Computed values

r²SCAN+rVV10 predicts that CrB-type scandium monosilicide(111) surface has an E_surf of 1.47 J/m2.

r²SCAN predicts that MgCdSeS(120) surface (Pca2₁, orthorhombic) has an E_surf of 0.45 J/m2.

r²SCAN gives Nb₆Mo₅Os(001) surface (Immm, orthorhombic) an E_surf of 2.80 J/m2.

r²SCAN+rVV10 predicts that TlSb₁₅Br₄₈(210) surface (Cm, monoclinic) has an E_surf of 0.17 J/m2.

r²SCAN+rVV10 predicts that Ca₄In₂O(103) surface (I4₁/amd, tetragonal) has an E_surf of 0.95 J/m2.

r²SCAN+rVV10 gives ScAsTe(001) surface (P4/nmm, tetragonal) an E_surf of 0.36 J/m2.

r²SCAN predicts that the (530) surface of BaCu3Al2 (Cmcm) has an E_surf of 1.01 J/m2.

r²SCAN gives CsAs₂Te₄(010) surface (P1, triclinic) an E_surf of 0.09 J/m2.

GGA-PBEsol predicts that YIr₂Si₂(103) surface (I4/mmm, tetragonal) has an E_surf of 1.99 J/m2.

r²SCAN predicts that Cu₃NbO₄(112) surface (I4̄2m, tetragonal) (remark: perhaps lowered by a distortion) has an E_surf of 0.32 J/m2.

r²SCAN+D4 predicts that HgAs₂(110) surface (I4₁22, tetragonal) has an E_surf of 0.42 J/m2.

r²SCAN+rVV10 predicts that the (001) surface of CaBi2O4 (C2/m) has an E_surf of 0.39 J/m2.